NiPdIn2 (space group Pmm2), +1% biaxial strain in the (001) plane, other dimensions held | MACE-MPA-0 (machine-learned potential) | strain-induced change in total energy: 2.530 meV atom⁻¹ | avg. in-plane stress (+ = tension): 2.334 GPa
Hf5ZrSe3 (space group R3), on the lattice of Hf5ZrS3 | DFT-PBEsol | calculated band gap: 0.00 eV
PbHgTe2 (space group P4/mmm) | PET-OMat-S (machine-learned potential) | min. optical phonon freq. at Γ (imag. as negative): -51.01 cm-1
MgCdRh8Zn4Sn2 (space group I4/mmm) | DFT-r2SCAN | V/N: 14.6 A^3/atom
Sr4Sn3O10 (space group I4/mmm), +2.4% biaxial strain in the (100) plane | MACE-MPA-0 (machine-learned potential) | V/N: 15.0 A^3/atom
Sc4IrCoAu2 (space group R-3m) | DFT-PBEsol | net magnetization: 0.06 μB per atom
ZnIn2SnO6 (space group R3) | DFT-PBEsol | strong-absorption edge at α = 10 × 10⁴ cm⁻¹: 2.979 eV | reflectance at 589 nm: 17.29 % | n(589 nm): 2.406 | optical constant k at λ = 589 nm: 0.189 | n(193 nm): 2.093 | optical constant k at λ = 193 nm: 0.824
VMnPd6 (space group P4/mmm) | PBEsol+SOC | density of states within about 0.2 eV of the Fermi energy: 0.622 states/eV per atom | highest spin magnetic moment among all atomic sites: 3.861 Bohr magnetons | magnitude of the largest atomic orbital magnetic moment: 0.013 Bohr magnetons
VAu2 (space group Immm) | DFT-r2SCAN (remark: not the ground state; doubtful: it relaxed to a cell whose proportions differ from the given one's by over 8%) | bulk elastic modulus: 137 GPa
Ge2TeSe6 (space group C2/m) | rev-vdW-DF2 | E_form: -0.08 eV/atom
MgSn4S5 (space group I4/m) | DFT-PBEsol (remark: doubtful: the cell is unstable against strain in DFT) | Hill-averaged shear modulus GH: 21.28 GPa | Young's modulus (Voigt–Reuss–Hill average): 56.47 GPa | single-crystal elastic constant C11: 117.0 GPa | single-crystal elastic constant C12: 27.16 GPa | single-crystal elastic constant C13: 16.82 GPa | single-crystal elastic constant C33: 134.1 GPa
Pb2CdNSb (space group P4/mmm) | WC+SOC | density of states within about 0.2 eV of the Fermi energy: 0.319 states/eV per atom
Pt6In8Si (space group R-3) | PBEsol+SOC | density of states within about 0.4 eV of the Fermi energy: 0.260 states/eV per atom
SrY2Se4 (space group P2/m) | DFT-r2SCAN | E_form: -2.26 eV/atom
UCdO4 (space group Cmmm) | DFT-r2SCAN (remark: without LO-TO splitting) | top zone-centre optical mode: 720 cm-1
Fe2Ni7 (space group P-62m), -2.4% biaxial strain in the (10-10) plane | PET-OMat-S (machine-learned potential) | V/N: 10.7 A^3/atom
CsInMo2O8 (space group P-3m1) | DFT-PBEsol | V/N: 19.8 A^3/atom
K2I3Br (space group C2/m) | DD-RSH-CAM | calculated smallest direct gap: 4.295 eV
Sr2TiNbO6 (space group C2/m) | BLYP | V/N: 13.2 A^3/atom
Ag4SiGeS6 (space group Cm), at 2 GPa | DFT-r2SCAN | a: 7.062 Å | lattice parameter b: 11.38 Å | c-axis length: 6.256 Å | mass per unit volume: 4.789 g cm⁻³ | average nearest-neighbor distance ⟨dNN⟩: 2.246 Å | smallest first-neighbour distance of silver: 2.452 Å
Mg3LuTi2N3O3 (space group C2/m) | SevenNet-0 (machine-learned potential) (remark: without LO-TO splitting) | top zone-centre optical mode: 567 cm-1
C2H9N5O7 (space group P-1) | HLE17 | calculated smallest direct gap: 2.055 eV
ZrSnS2Se2 (space group P3m1), +2.4% biaxial strain in the (0001) plane | HSE06@PBE | calculated band gap: 1.40 eV
FeAgO4 (space group I-4), +0.8% biaxial strain in the (100) plane | DFT-PBEsol | net magnetization: 0.17 μB per atom